Simulation summary

When O on N's site next to O on N's site in wurtzite AlN (space group P63mc) (charge -2) is calculated with r²SCAN (remark: leaves out electrons in basins with no nucleus), the QTAIM charge of a single Al atom 4.4 Å away from the defect centre is 2.40 e, the QTAIM charge of a single N atom 4.4 Å away from the defect centre is -2.42 e, the QTAIM charge of a single N atom 4.5 Å away from the defect centre is -2.42 e and the QTAIM charge of a single N atom 4.6 Å away from the defect centre is -2.40 e.
We ran r²SCAN on r²SCAN+rVV10 geometries on a surface Al atom (bonded to 4 O, and to F of the adsorbate; 1.4 Å below the adsorbate-free surface's top heavy atom) beside reacted MoF6 (split into F5MoO (with O from the slab, with no bond to the surface) and F (on Al)) on amorphous Al2O3 with 7.2 OH groups/nm² (adsorption density 0.90 nm⁻²) (remark: one small patch, and a learned potential made the glass; the surface is metastable, as it has a lower form; includes a rearrangement of the slab; other products may be lower) and found that its ground-state Bader charge of Al is 2.50 e and its net Bader charge of the core-ionized aluminum atom, core-hole charge included is 2.98 e.